Relaxed structures from a DFT study of these cases:
- solid Nb(C5H15N2Si)2(NtBu)(NMe2) (C5H15N2Si has SMILES CN(C)[N-][Si](C)(C)C); molecular crystal, hypothetical packing copied from the Ta analogue
- gaseous Nb(C5H15N2Si)2(NtBu)(NMe2) (C5H15N2Si has SMILES CN(C)[N-][Si](C)(C)C); hypothetical packing copied from the Ta analogue

They can include metastable forms, forms that only their symmetry keeps from distorting, and reference structures, such as a clean host or a free molecule. Many lattices were held, and may come from another functional.

The crystal (NbSi2C16H45N6), relaxed in rev-vdW-DF2 with the lattice free:
{"group": "P2_1/c", "cell": {"a": 10.134, "b": 15.861, "c": 17.336, "beta": 112.3}, "sites": [["C", "4e", 0.0373, 0.2361, 0.8657], ["C", "4e", 0.1049, 0.5054, 0.7403], ["C", "4e", 0.1099, 0.7125, 0.913], ["C", "4e", 0.1267, 0.0992, 0.1438], ["C", "4e", 0.1787, 0.0931, 0.4279], ["C", "4e", 0.1983, 0.5067, 0.478], ["C", "4e", 0.25, 0.0625, 0.6754], ["C", "4e", 0.2533, 0.5783, 0.1095], ["C", "4e", 0.3052, 0.529, 0.1922], ["C", "4e", 0.3055, 0.7062, 0.5129], ["C", "4e", 0.315, 0.2124, 0.3407], ["C", "4e", 0.3532, 0.0502, 0.9172], ["C", "4e", 0.389, 0.6992, 0.7547], ["C", "4e", 0.4022, 0.2201, 0.0864], ["C", "4e", 0.4387, 0.6185, 0.9265], ["C", "4e", 0.4696, 0.5303, 0.2303], ["H", "4e", 0.02, 0.1846, 0.8203], ["H", "4e", 0.0364, 0.7117, 0.8472], ["H", "4e", 0.0447, 0.5223, 0.7791], ["H", "4e", 0.0484, 0.7219, 0.9529], ["H", "4e", 0.0681, 0.7413, 0.1384], ["H", "4e", 0.0776, 0.1559, 0.1085], ["H", "4e", 0.082, 0.057, 0.4212], ["H", "4e", 0.0928, 0.5558, 0.6944], ["H", "4e", 0.0947, 0.2102, 0.9287], ["H", "4e", 0.123, 0.0479, 0.1004], ["H", "4e", 0.1282, 0.0502, 0.9634], ["H", "4e", 0.1324, 0.0628, 0.6464], ["H", "4e", 0.1337, 0.5611, 0.4821], ["H", "4e", 0.1358, 0.5793, 0.0812], ["H", "4e", 0.1661, 0.6514, 0.9297], ["H", "4e", 0.2167, 0.124, 0.4895], ["H", "4e", 0.2195, 0.001, 0.2801], ["H", "4e", 0.2394, 0.1127, 0.183], ["H", "4e", 0.2416, 0.6945, 0.551], ["H", "4e", 0.2618, 0.0482, 0.4282], ["H", "4e", 0.2818, 0.0037, 0.0412], ["H", "4e", 0.2826, 0.0981, 0.7343], ["H", "4e", 0.2909, 0.1095, 0.8961], ["H", "4e", 0.2912, 0.6439, 0.1205], ["H", "4e", 0.2913, 0.095, 0.633], ["H", "4e", 0.2931, 0.5494, 0.0646], ["H", "4e", 0.2963, 0.6573, 0.7263], ["H", "4e", 0.2981, 0.2433, 0.7888], ["H", "4e", 0.3151, 0.2464, 0.5971], ["H", "4e", 0.3408, 0.5805, 0.8995], ["H", "4e", 0.3652, 0.7407, 0.2203], ["H", "4e", 0.3694, 0.2102, 0.0188], ["H", "4e", 0.3715, 0.7371, 0.0376], ["H", "4e", 0.3744, 0.6514, 0.5172], ["H", "4e", 0.3788, 0.159, 0.3329], ["H", "4e", 0.3798, 0.2448, 0.399], ["H", "4e", 0.4104, 0.0377, 0.8758], ["H", "4e", 0.414, 0.1574, 0.1157], ["H", "4e", 0.4333, 0.0624, 0.9809], ["H", "4e", 0.4591, 0.6288, 0.993], ["H", "4e", 0.4719, 0.0805, 0.5759], ["H", "4e", 0.4818, 0.6703, 0.7465], ["H", "4e", 0.4849, 0.0042, 0.3132], ["H", "4e", 0.4891, 0.5067, 0.7115], ["H", "4e", 0.4934, 0.0958, 0.2548], ["N", "4e", 0.0267, 0.1408, 0.245], ["N", "4e", 0.0478, 0.0736, 0.1956], ["N", "4e", 0.2098, 0.7169, 0.4253], ["N", "4e", 0.2517, 0.5671, 0.2498], ["N", "4e", 0.2623, 0.5207, 0.4173], ["N", "4e", 0.2813, 0.7181, 0.3678], ["Nb", "4e", 0.1818, 0.608, 0.3234], ["Si", "4e", 0.1399, 0.1751, 0.343], ["Si", "4e", 0.4244, 0.7203, 0.8675]]}

A free molecule (16 C, 45 H, 6 N, 1 Nb and 2 Si atoms), relaxed in rev-vdW-DF2:
70
pbc="F F F"
H 1.733 -2.385 -2.057
H 3.374 -1.819 -2.457
H 3.114 -2.819 -1.004
H 4.249 -0.938 0.267
H 4.362 -0.009 -1.252
H 3.518 0.694 0.16
H -0.608 2.53 2.534
H 0.334 2.55 4.052
H -0.44 1.038 3.493
H 2.344 3.489 2.774
H 1.421 3.445 1.245
H 2.989 2.608 1.36
H 2.597 1.351 4.167
H 3.198 0.463 2.734
H 1.786 -0.15 3.636
H 0.271 0.569 -4.288
H 0.783 -1.132 -4.06
H 1.639 0.172 -3.177
H -2.168 -0.958 -1.896
H -1.452 -1.782 -3.318
H -2.082 -0.113 -3.485
H -0.963 -4.271 -0.083
H 0.709 -4.18 -0.733
H -0.593 -3.182 -1.46
H 0.864 -2.152 2.328
H 1.653 -3.491 1.436
H 0.018 -3.73 2.143
H -1.89 3.777 -3.654
H -1.377 2.243 -4.381
H -2.728 2.271 -3.218
H -2.289 2.975 -0.292
H -1.324 4.439 -0.634
H -0.656 3.14 0.391
H 1.818 3.194 -1.63
H 0.969 4.407 -2.625
H 1.536 2.888 -3.361
H -3.753 -2.923 -0.137
H -4.502 -2.928 1.48
H -3.114 -3.982 1.145
H -1.747 -2.84 3.598
H -3.011 -1.631 3.907
H -1.319 -1.115 3.714
H -2.502 0.882 1.516
H -4.123 0.169 1.739
H -3.381 0.228 0.117
N 1.002 0.769 1.233
N 2.434 -0.798 -0.853
N -0.309 0.833 -1.552
N -0.939 -1.542 0.53
C 2.668 -2.005 -1.62
C 3.693 -0.236 -0.395
C 0.083 1.949 3.163
C 2.07 2.859 1.912
C 2.294 0.762 3.285
C 1.353 1.576 2.375
C 0.662 -0.161 -3.554
C -1.567 -0.815 -2.803
C -0.202 -3.6 -0.525
C 0.692 -3 1.654
C -1.742 2.703 -3.45
C -1.272 3.346 -0.495
C 1.095 3.325 -2.451
C -3.541 -2.986 0.942
C -2.08 -1.821 3.346
C -3.174 0.074 1.188
N -0.242 -0.322 -2.41
N 0.115 -2.5 0.395
Si -0.544 2.509 -2.005
Si -2.385 -1.6 1.496
Nb 0.574 -0.308 -0.139

A free molecule (16 C, 45 H, 6 N, 1 Nb and 2 Si atoms), relaxed in rev-vdW-DF2:
70
pbc="F F F"
H 1.252 -0.11 3.352
H 1.581 -1.852 3.605
H 2.936 -0.713 3.376
H 3.762 -2.027 1.562
H 2.412 -3.191 1.612
H 2.768 -2.29 0.107
H -2.738 2.123 1.107
H -3.74 1.652 2.51
H -3.433 0.485 1.191
H -1.832 2.324 4.074
H -0.806 2.765 2.679
H -0.217 1.586 3.879
H -2.835 -0.032 4.219
H -1.221 -0.762 3.965
H -2.573 -1.187 2.881
H 3.961 1.26 -1.243
H 4.09 -0.525 -1.168
H 3.548 0.381 0.279
H 0.893 -0.095 -2.905
H 2.543 -0.782 -3.042
H 2.305 0.986 -3.201
H 0.024 -3.862 -2.063
H 1.307 -4.017 -0.815
H 1.334 -2.64 -1.965
H -0.309 -3.971 1.043
H -1.618 -3.979 -0.188
H -1.558 -2.687 1.063
H 2.26 4.701 -2.018
H 3.239 3.244 -2.27
H 1.622 3.371 -3.009
H -0.903 3.415 -1.309
H -0.296 4.671 -0.194
H -0.851 3.098 0.44
H 3.476 3.034 0.867
H 2.002 2.948 1.861
H 2.46 4.481 1.072
H -1.238 -1.993 -4.157
H -3.014 -2.131 -4.184
H -2.043 -3.374 -3.371
H -3.759 -3.004 -0.904
H -4.668 -1.633 -1.572
H -3.813 -1.458 -0.021
H -2.476 1.108 -1.397
H -3.329 0.724 -2.916
H -1.554 0.911 -2.904
N -0.768 0.303 1.553
N 1.839 -1.132 1.609
N 1.218 1.152 -0.641
N -0.748 -1.371 -1.052
C 1.898 -0.941 3.048
C 2.725 -2.203 1.202
C -2.987 1.295 1.788
C -1.109 1.937 3.338
C -2.113 -0.368 3.456
C -1.726 0.789 2.514
C 3.51 0.343 -0.818
C 1.954 0.076 -2.68
C 0.687 -3.301 -1.377
C -0.952 -3.334 0.417
C 2.211 3.603 -2.108
C -0.321 3.587 -0.39
C 2.435 3.386 0.947
C -2.117 -2.291 -3.563
C -3.751 -1.91 -1.023
C -2.415 0.53 -2.332
N 2.11 0.184 -1.225
N -0.101 -2.491 -0.44
Si 1.411 2.892 -0.555
Si -2.23 -1.299 -1.961
Nb 0.387 -0.39 0.364
